When the (Sn_{Si} + Fᵢ) complex in silicon (charge 0, spin 1/2, about Cs symmetry, nucleus: Si with 4 Si at 2.33 to 2.36 Å, 5.42 Å from the atom with the most spin, mean of 2 alike) is calculated with PBEsol on HSE06 geometries (remark: this charge is never the stable one; probably depends on the cell's size; the isotropic part lacks core polarization), the ²⁹Si Fermi contact term is -32.4 MHz and the b(²⁹Si) (A∥ = a + 2b) is -1.34 MHz.